DFT results

DFT-PBEsol run on Pd5HgSe in P4/mmm finished: density of states within about 0.4 eV of the Fermi energy = 0.359 states/eV per atom
DFT-HSE06 run on Ta5Nb2MoC8 in C2/m, neutral B interstitial, 32-atom cell finished: density of states within about 0.4 eV of the Fermi energy = 0.238 states/eV per atom
DFT-PBEsol run on Ca2Pt3AuGe4 in P-4m2, neutral Ge vacancy (site 2 of 3), 30-atom cell finished: density of states within about 0.4 eV of the Fermi energy = 0.438 states/eV per atom
DFT (LDA) run on Ni4AlGe in Pmc2_1 finished: density of states within about 0.4 eV of the Fermi energy = 0.533 states/eV per atom
DFT (LDA) run on Sc2Pt4AlGe in Amm2, neutral Al_Pt center (next to 1 Al, 2 Ge, 4 Pt and 4 Sc), 24-atom supercell finished: density of states within about 0.4 eV of the Fermi energy = 0.365 states/eV per atom
SCAN+rVV10 run on Pt3In in C2/m, Pb substituting for In, 1 in 8 finished: density of states within about 0.4 eV of the Fermi energy = 0.655 states/eV per atom
DFT-PBEsol run on delta′-niobium nitride, F_N center, 12.5% F doping finished: density of states within about 0.4 eV of the Fermi energy = 0.361 states/eV per atom
HISS run on Ru3Rh in P-6m2, Co substituting for Rh (site 2 of 2), 16.7% Co (remark: doubtful: the cell isn't fully relaxed) finished: density of states within about 0.4 eV of the Fermi energy = 0.597 states/eV per atom, spin polarisation near the Fermi level = -1.60 %, total spin magnetic moment of the cell = 0.668 μB, largest atomic spin magnetic moment = 2.309 μB
DFT (LDA) run on TiMo3Te8 in Cm, neutral Ti_Mo center (site 2 of 2), 24-atom supercell finished: density of states within about 0.4 eV of the Fermi energy = 0.486 states/eV per atom
DFT (LDA) run on TiNb3 in Fm-3m, neutral Va_Nb center (next to 4 Nb and 4 Ti), 32-atom supercell finished: density of states within about 0.4 eV of the Fermi energy = 1.546 states/eV per atom
rMS-RPBEl run on La2AsTe in R-3m, neutral Va_As center, 28-atom supercell finished: density of states within about 0.4 eV of the Fermi energy = 0.483 states/eV per atom
DFT-r2SCAN run on VPd12 in Im-3, Pt_Pd center, 8.33% Pt doping finished: density of states within about 0.4 eV of the Fermi energy = 1.171 states/eV per atom